Within r2SCAN+rVV10, initially bare Cu(111), after adsorbing 18.2 F per nm² (0.66 nm² cell) (remark: a rebuilt layer, which a real surface needn't reach; from a provisional projection) is found to have a mean ICOHP per F–Cu bond for added F coordinated to 3 Cu and lying more than 0.6 Å below at least one of them of -1.21 eV and a mean fluorine–copper bond order from ICOBI for added fluorine that is 3-fold coordinated by copper and sits over 0.6 Å below at least one of those atoms of 0.13.